Q: What does r2SCAN give for tetragonal Pd4Pt4Au (space group I4/mmm, #139)?
A: The number of electrons in occupied 4d states per Pd atom is 9.2, the barycentre of the filled part of the Pd 4d band referenced to the Fermi energy is -2.65 eV, the number of electrons in occupied 5d states per Pt atom is 9.0, the barycentre of the filled part of the Pt 5d band referenced to the Fermi energy is -3.00 eV, the number of electrons in occupied 5d states per Au atom is 9.6 and the barycentre of the filled part of the Au 5d band referenced to the Fermi energy is -4.43 eV.

Q: What does r2SCAN+U give for trigonal ZnMn2O6 (space group P-31m, #162)?
A: The local magnetic moment on Mn is 2.56 μB and the local magnetic moment on O is -0.30 μB.

Q: What does r2SCAN give for tetragonal KPuF4 (space group P4/mmm, #123)?
A: The V/N is 16.5 Å3/atom.

Q: What does r2SCAN give for tetragonal ZrRh4Zn2Ga (space group P4/mmm, #123)?
A: The optical reflectivity R at 450 nm is 51 %, the optical reflectivity R at 550 nm is 53 %, the optical reflectivity R at 633 nm is 48 % and the optical reflectivity R at 650 nm is 48 %.